Simulation summary

InGaSSe, sheet, two layers, parallel, Se over S / PBE+D3(BJ) / lattice parameter a 3.799 Å / mean NN distance 2.513 Å / height difference Δz between the highest and lowest atoms 13.77 Å / centre-to-centre interlayer spacing 8.720 Å
FePdNiPt in P4/mmm, 1 + 1 superlattice / DFT (PBEsol) / average DOS within approximately ±0.4 eV of the Fermi level 0.993 states/eV per atom / spin polarisation near the Fermi level -54.46 % / largest local magnetic moment (spin contribution) 3.058 μ_B